Formula, Space group, Functional, Permittivity at 633 nm (ε1), Permittivity at 633 nm (ε2)
orthorhombic La₄Ni₃Rh, Pmm2, r2SCAN, -0.37, 25
Fe2NbIn, P4/mmm, r2SCAN, 0.77, 31